Computed values

* ZrMoSi(101) surface (Pnma, no. 62), top layer ZrSi, then Zr: r2SCAN meta-GGA tensile surface stress averaged over directions 1.1 N/m